Computed values

Calculations on the reaction Ru(tmm)(CO)3 → Ru(tmm)(CO)2* + CO (Ru(tmm)(CO)3 = tricarbonyl(trimethylenemethane)ruthenium) at a full inhibitor layer of bis(dimethylamino)dimethylsilane (bound by SiMe2(NMe2)2 + H* → SiC4H12N* + C2H7N; 0.7 per nm²) on SiOCH, modeled as methylated amorphous SiO2 with 2.8 Si-CH3 and 1.4 OH per nm² (supercell area of 1.45 nm²) with ωB97M-V//r2SCAN+rVV10 (remark: not checked against measurements; a spectator ligand has slipped on or left its metal; from a constrained structure, not a true saddle; one patch of a glass that a learned potential made; the constraint may raise the top; the slab may have a lower form; the true top may be higher) yield a transition-state energy referenced to the reactants at infinite separation of 1.59 eV, a reaction barrier from the adsorbed state of 2.22 eV and a ΔE_TS, inhibited minus uninhibited surface, each at its best site of 0.48 eV. With ωB97M-V//r2SCAN+rVV10, we obtain for the reaction HfCl4 → HfCl3* + Cl* at a full inhibitor layer of benzoic acid (bound by PhCOOH + OH* → C7H5O2* + H2O; 5.0 per nm²) on amorphous HfO2 with 6.7 OH per nm² (1.19 nm² cell) (remark: not checked against measurements; a higher saddle may lie on the way; one patch of a glass that a learned potential made) a transition-state energy referenced to the reactants at infinite separation of 1.61 eV, a reaction barrier from the adsorbed state of 2.11 eV and a ΔE_TS, inhibited minus uninhibited surface, each at its best site of 4.16 eV. Calculations on the reaction [C5H14NSi]* + HfCp2Me2 → Me* + [C5H14NSi]Hf(C5H5)2Me* (HfCp2Me2 = bis(cyclopentadienyl)dimethylhafnium) at a full inhibitor layer of (dimethylamino)trimethylsilane (bound by SiMe3(NMe2) → SiC5H14N* + ½ H2; 1.9 per nm²) on clean (0001) facet of Ru (supercell area of 1.57 nm²) with r2SCAN+rVV10 (remark: not checked against measurements; from a constrained structure, not a true saddle) yield a transition-state energy referenced to the reactants at infinite separation of 0.68 eV and a reaction barrier from the adsorbed state of 1.31 eV. Calculations on the reaction HfCl4 → HfCl3* + Cl* at a full inhibitor layer of benzoic acid (bound by PhCOOH → C7H5O2* + ½ H2; 2.0 per nm²), less one molecule per cell, on clean (110) facet of W (supercell area of 1.48 nm²) with r2SCAN+rVV10 (remark: not checked against measurements) yield a transition-state energy referenced to the reactants at infinite separation of -3.10 eV, a reaction barrier from the adsorbed state of 0.44 eV, a ΔE_TS, inhibited minus uninhibited surface, each at its best site of -0.08 eV and a ΔE, separated reactants → adsorbed products of -3.14 eV. With optB88-vdW//r2SCAN+rVV10, we obtain for the reaction Ru(tmm)(CO)3 → Ru(tmm)(CO)2* + CO* (Ru(tmm)(CO)3 = tricarbonyl(trimethylenemethane)ruthenium) at a full inhibitor layer of octylphosphonic acid (bound by OctPO3H2 → PC8H18O3* + ½ H2; 5.0 per nm²), less one molecule per cell, on pristine TiN(100) (supercell area of 1.78 nm²) (remark: not checked against measurements; from a constrained structure, not a true saddle) a transition-state energy referenced to the reactants at infinite separation of 2.87 eV and a ΔE_TS, inhibited minus uninhibited surface, each at its best site of 3.44 eV. Calculations on the reaction Hf(MeCp)2Me2 → C14H19Hf* + H* (by C-H scission; Hf(MeCp)2Me2 = dimethylbis(methylcyclopentadienyl)hafnium) at a full inhibitor layer of butanethiol (bound by BuSH → C4H9S* + ½ H2; 6.1 per nm²) on clean (111) facet of Cu (supercell area of 1.48 nm²) with optB88-vdW//r2SCAN+rVV10 (remark: not checked against measurements; a surface atom is drawn up, over an unknown barrier; from a constrained structure, not a true saddle) yield a transition-state energy referenced to the reactants at infinite separation of 3.12 eV, a reaction barrier from the adsorbed state of 3.80 eV and a ΔE_TS, inhibited minus uninhibited surface, each at its best site of 2.63 eV. Calculations on the reaction InCp → In* + C5H5* (InCp = (cyclopentadienyl)indium) at a full inhibitor layer of (dimethylamino)trimethylsilane (bound by SiMe3(NMe2) → SiC5H14N* + ½ H2; 2.0 per nm²) on clean (110) facet of Mo (supercell area of 1.54 nm²) with optB88-vdW//r2SCAN+rVV10 (remark: not checked against measurements; a higher saddle may lie on the way; from a constrained structure, not a true saddle; the inhibitors move aside, over an unknown barrier; the top may be a constrained point on the way into the layer) yield a transition-state energy referenced to the reactants at infinite separation of 0.13 eV and a ΔE_TS, inhibited minus uninhibited surface, each at its best site of 2.35 eV.